| Compound | Symmetry | Functional | Remark | 589 nm reflectivity [%] | Real part of the complex refractive index at 589 nm | k (589 nm) | Real part of the complex refractive index at 193 nm | k (193 nm) |
|---|---|---|---|---|---|---|---|---|
| VMoCu10 | C2/m | optPBE-vdW | doubtful | 57.24 | 4.076 | 3.516 | 1.190 | 2.081 |